crystal; symmetry; system; theory; result
LiO6SbZr2; P4/mmm; -; WC; calculated band gap Eg 1.4 eV
O3SiZn; C2/m; +2% [010] uniaxial strain; r2SCAN meta-GGA; frequency of the lowest Γ-point optical mode (negative values denote imaginary frequencies) 101.3 1/cm